A Mo interstitial in orthorhombic RhSi in Pnma, #62 was studied in DFT-r2SCAN (remark: not checked against measurements; it pushes an atom of Rh off its site), where its solution energy (against bulk Mo) equals 4.25 eV.
an extra Ga atom in densified amorphous SiO2 (total charge +2, E_F halfway between the band edges, sample mean over cells with the metal at each cell's lowest-energy site) was studied in DD-PBE0 on r²SCAN geometries (remark: not checked against measurements; the glass is a bond-switching model), where its solution energy (against a free Ga atom) equals 0.04 eV.
an excess Co atom in BPSG with B:P:Si = 3:2:14 (total charge +1, E_F halfway between the band edges, sample mean over cells with the metal at each cell's lowest-energy site) was studied in HSE06 on r²SCAN geometries (remark: not checked against measurements; the glass is a bond-switching model), where its solution energy (against a free Co atom) equals -2.63 eV.
A Rh interstitial in cubic NbC in Fm-3m, #225 was studied in PBEsol on r²SCAN geometries (remark: not checked against measurements; the ideal crystal is unstable in this method), where its solution energy (against bulk Rh) equals 6.88 eV.
Within PBEsol on rescaled r²SCAN geometries, F bound to the W vacancy in hexagonal WC in P-6m2, #187 (F with 2 W and 6 C neighbors, incl. W vacancy formation, μ_F from HF with H2 as product, μ_W from pure W) (remark: not checked against measurements) is found to have a solution energy (without zero-point energy) of 8.52 eV and a solution energy (with zero-point energy from r2SCAN) of 8.49 eV.
Within optB86b-vdW on r²SCAN geometries, Os on a lattice site in hexagonal Re in P6_3/mmc, #194 (remark: not checked against measurements) is found to have a solution energy (against bulk Os) of -0.23 eV.
Within r²SCAN on r²SCAN+rVV10 geometries, one Cl2 molecule in a-GeSe2 (lowest-energy site in one cell, centered 3.14 Å from the nearest atom of the pristine glass, shortest contact Cl–Se 2.93 Å) (remark: not checked against measurements; a learned potential made the glass; for the intact gas, which may also react with the glass) is found to have a solution energy (from the free gas, negative if bound) of -0.25 eV.
A Fe interstitial in orthorhombic Ni2Si in Pnma, #62 was studied in PBEsol on r²SCAN geometries (remark: not checked against measurements; it pushes an atom of Ni off its site), where its solution energy (against bulk Fe) equals 3.38 eV.
Within PBEsol on r²SCAN geometries, Ti on Zr's site in ZrB2 in P6/mmm (rich limits set by the pure elements or spontaneous vacancies, ignoring other compounds) (remark: not checked against measurements; may not be converged with the cell's size) is found to have a solution energy (Zr-rich, Ti from bulk Ti) of 0.30 eV and a solution energy (B-rich, Ti from bulk Ti) of -2.94 eV.
Within DFT-r2SCAN, P bound to the Ti vacancy in orthorhombic TiSi in Pnma, #62 (P adjacent to 2 Si and 6 Ti, one Si_Ti antisite formed by Si vacating its own site, E_f(vacancy) included, P source: PH3 (releasing H2), reference state for removed Ti: pure element) (remark: not checked against measurements) is found to have a solution energy (without zero-point energy) of 3.68 eV and a solution energy (with zero-point energy) of 3.49 eV.
Within RPBE on r²SCAN geometries, Bi on a lattice site in cubic Ag in Fm-3m, #225 (remark: not checked against measurements) is found to have a solution energy (against bulk Bi) of 0.48 eV.
Within PBEsol on rescaled r²SCAN geometries, Cl trapped at a vacancy of Si in ZrSi2 in Cmcm (the lowest of the inequivalent Si sites, Cl next to 10 Si and 4 Zr, including the vacancy's formation, Cl taken from HCl with release of H2, removed Si referred to the pure element) (remark: not checked against measurements) is found to have a solution energy (without zero-point energy) of 2.28 eV and a solution energy (with zero-point energy from r2SCAN) of 2.26 eV.
V on Al's site in PtAl2 in Fm-3m (rich limits set by the pure elements or spontaneous vacancies, ignoring other compounds) was studied in DFT-r2SCAN (remark: not checked against measurements), where its solution energy (Pt-rich, V from bulk V) equals -0.12 eV and its solution energy (Al-rich, V from bulk V) equals 1.33 eV.
Within r²SCAN+rVV10 on r²SCAN geometries, a single interstitial Ag atom in a-La2Si2O7 (total charge +1, E_F halfway between the band edges, sample mean over cells with the metal at each cell's lowest-energy site) (remark: not checked against measurements; a learned potential made the glass; the glass settled further in some cells) is found to have a solution energy (against bulk Ag) of 0.92 eV and a solution energy (against a free Ag atom) of -2.25 eV.
Pd substituting for Al in cubic AuAl2 in Fm-3m, #225 was studied in RPBE on r²SCAN geometries (remark: not checked against measurements), where its solution energy (against bulk Pd and bulk Al) equals 0.29 eV.
Within RPBE on r²SCAN geometries, a Zn interstitial in cubic Ta in Im-3m, #229 (remark: not checked against measurements) is found to have a solution energy (against bulk Zn) of 3.86 eV.
Within optB86b-vdW on r²SCAN geometries, Re substituting for Ti in tetragonal TiAl3 in I4/mmm, #139 (element-rich limits at μ_i = μ_i(pure element) or where a vacancy formation energy reaches zero, other compounds neglected) (remark: not checked against measurements) is found to have a solution energy (Ti-rich, Re from bulk Re) of 0.58 eV and a solution energy (Al-rich, Re from bulk Re) of -1.04 eV.
a single interstitial Co atom in a-Nb2O5 (total charge +1, E_F halfway between the band edges, sample mean over cells with the metal at each cell's lowest-energy site) was studied in PBEsol on r²SCAN geometries (remark: not checked against measurements; a learned potential made the glass; an electronic state is unsure), where its solution energy (against bulk Co) equals 0.43 eV and its solution energy (against a free Co atom) equals -5.39 eV.
a single interstitial B atom in a-Ni50Zr50 (initially placed in the largest voids and relaxed, averaged over sites) was studied in DFT-r2SCAN (remark: not checked against measurements; a learned potential made the glass), where its solution energy (against bulk B) equals -1.01 eV and its solution energy at the easiest hop's saddle (against bulk B) equals -0.12 eV.
Within PBEsol on r²SCAN geometries, an extra Ti atom in hydrogenated amorphous silicon nitride (SiN:H) with 20% H (charge +1, Fermi level at mid-gap, mean over cells' lowest sites) (remark: not checked against measurements; the glass is a bond-switching model) is found to have a solution energy (against bulk Ti) of -0.09 eV and a solution energy (against a free Ti atom) of -5.91 eV.
Within DFT-r2SCAN, a single interstitial Mo atom in a-WO3 (total charge +6, E_F halfway between the band edges, sample mean over cells with the metal at each cell's lowest-energy site) (remark: not checked against measurements; a learned potential made the glass; the glass settled further in some cells) is found to have a solution energy (against bulk Mo) of -7.79 eV and a solution energy (against a free Mo atom) of -13.40 eV.
Ta substituting for Mo in cubic Mo3Al in Pm-3n, #223 (element-rich limits at μ_i = μ_i(pure element) or where a vacancy formation energy reaches zero, other compounds neglected) was studied in PBEsol on r²SCAN geometries (remark: not checked against measurements), where its solution energy (Mo-rich, Ta from bulk Ta) equals -0.10 eV and its solution energy (Al-rich, Ta from bulk Ta) equals -0.42 eV.
Within optB86b-vdW on r²SCAN geometries, Ti on Si's site in Ni3Si in Pm-3m (remark: not checked against measurements) is found to have a solution energy (against bulk Ti and bulk Si) of 0.01 eV.
Within PBEsol on r²SCAN geometries, Cd substituting for Ti in orthorhombic TiSi2 in Fddd, #70 (remark: not checked against measurements) is found to have a solution energy (against bulk Cd and bulk Ti) of 4.05 eV.